DFT results

1. TiSiO4 [I-4]: DFT-r2SCAN E_f -3.13 eV/atom
2. In2B3P4As [R3m]: WC (remark: doubtful: it includes the strain energy of another functional's geometry) E_f -0.06 eV/atom
3. BeHg3Te2S2 [Cmm2]: DFT-PBEsol E_f -0.25 eV/atom
4. LiIrS2 [R-3m]: MACE-MPA-0 (machine-learned potential) E_f -0.66 eV/atom
5. RhLiCu4 [F-43m]: DFT-r2SCAN E_f 0.03 eV/atom
6. NiCu [Pmma]: AM05 (remark: doubtful: it includes the strain energy of another functional's geometry) E_f 0.05 eV/atom
7. ordered CaSe0.5Te0.5 [R-3m]: DFT-r2SCAN E_f -2.10 eV/atom
8. CuTeF6 [Fm-3m]: DFT (LDA) E_f -1.93 eV/atom
9. CuSiO3 [Pmma]: DFT-r2SCAN (remark: not the ground state; doubtful: it includes the strain energy of another functional's geometry) E_f -2.09 eV/atom
10. KBa2AgBr6 [R3]: MACE-MPA-0 (machine-learned potential) E_f -1.86 eV/atom
11. Hf2ThO3I6 [Cm]: DFT (LDA) E_f -2.31 eV/atom
12. Ag4LiI5 [R-3m]: r2SCAN+SOC (remark: doubtful: it includes the strain energy of another functional's geometry) E_f -0.59 eV/atom